Calculated properties

DFT-r2SCAN run on CaNiAsN (P4/nmm), Ba substituting for Ca, 1 in 8 finished: substitution energy E_sub = 0.9 eV
DFT-r2SCAN run on Ge4 Rh5 Sr2 (Fmmm), neutral Ge vacancy (V_Ge), 33-atom host supercell, chemical potentials taken from the elemental phases finished: ΔEf = 2.5 eV